| Formula | Symmetry | System | Theory | Remark | Surface energy σ [J/m2] |
|---|---|---|---|---|---|
| Ba3O9Y4 | R3 | (01-12) slab | DFT (r2SCAN) | - | 0.94 |
| La2PtSi2 | C2/m | (112) slab | DFT (r2SCAN) | - | 1.01 |
| Bi2TeTl | P4/mmm | (100) slab | r²SCAN+rVV10 | - | 0.42 |
| NiY2 | C2/m | (10-1) slab | DFT (r2SCAN) | - | 0.94 |
| CoMnTe | F-43m | (111) slab | DFT (r2SCAN) | - | 1.07 |
| BaS4Y2 | Pnma | (001) slab | DFT (r2SCAN) | - | 0.68 |
| Zr5AlSn2 | I4/mcm | (112) surface | DFT (r2SCAN) | - | 1.72 |
| Bi2GeTe4 | R3m | (10-17) slab | r²SCAN+rVV10 | may be polar | 0.43 |
| Ag4Na3Sb4 | Immm | (013) slab | r²SCAN+rVV10 | - | 0.59 |
| Ni4Sb12Sn | Im-3 | (100) slab, no spin | DFT (r2SCAN) | - | 0.41 |
| Ag2CdS3SeSi | Cm | (001) slab | DFT (r2SCAN) | may be polar | 0.96 |
| YSe5 | Cmcm | (021) surface | r²SCAN+rVV10 | - | 0.22 |